Simulation summary

Q: What does PBEsol on HSE06 geometries give for C replacing N paired with a N-on-O antisite in sinoite (Si2N2O) (charge +1, spin 1/2, about C1 symmetry, nucleus: Si with 3 N at 1.65 to 1.71 Å and 1 C at 1.83 Å, 1.71 Å from the atom with the most spin) (remark: the isotropic part lacks core polarization)?
A: The isotropic ²⁹Si hyperfine parameter A_iso is 8.73 MHz and the anisotropic ²⁹Si hyperfine constant b (A∥ = a + 2b) is -6.65 MHz.

Q: What does HSE06 give for the Ge interstitial near the interface between HfO2/SiO2 and Si0.75Ge0.25(001) strained to Si (1.4 Å into the amorphous SiO2 from interface 4, the lower (001) face of Si0.75Ge0.25 against SiO2, bonded to 3 O at charge +2, bonded to 1 H + 1 O + 2 Si at charge 0) (remark: one site in one model; a metastable level; its depth differs with its charge; this method missed its lab check)?
A: The E(+2/+1) − EV, with EV of Si0.75Ge0.25 is 0.09 eV, the thermodynamic transition level (+2/+1), energy below the conduction band edge of Si0.75Ge0.25 is 0.82 eV, the Fermi level above the amorphous HfO2 VBM at which charge states +2 and +1 have equal formation energy is 3.60 eV, the depth of the (+2/+1) defect level below the conduction band edge of amorphous HfO2 is 1.96 eV, the Fermi level above the amorphous SiO2 VBM at which charge states +2 and +1 have equal formation energy is 4.19 eV and the depth of the (+2/+1) defect level below the conduction band edge of amorphous SiO2 is 3.29 eV.

Q: What does r2SCAN give for an O atom (bonded to 2 Ga and 1 Zn; 3.14 Å from the defect) at interstitial H (charge +1; as a hydroxyl; nearest metals Zn at 2.5 Å, Ga at 2.5 Å, Ga at 2.5 Å, Ga at 2.6 Å and Zn at 2.8 Å) in a-GaZnO (Ga:Zn = 1:1) (remark: not checked against measurements; a learned potential made the glass; includes a lasting rearrangement of the glass; without the cell's charged background, about 0.2 eV higher per unit of positive charge; with the core hole its sign may differ)?
A: The initial-state oxygen 1s core-electron binding energy minus its mean value in the film without defects is 0.18 eV and the defect-induced initial-state shift in the O 1s binding energy of the same atom is -0.20 eV.

Q: What does r²SCAN on r²SCAN+rVV10 geometries give for intact adsorbed Ta(NMe2)5 on surface of dried amorphous SiO2, with exposed Si atoms under strain and 1.4 free OH per square nanometre (0.69 nm⁻² coverage) (remark: one small patch, and a learned potential made the glass; the surface is metastable, as it has a lower form; at best metastable, as a reacted form is lower)?
A: The E_vac(with adsorbate) − E_vac(without adsorbate) is -1.73 eV.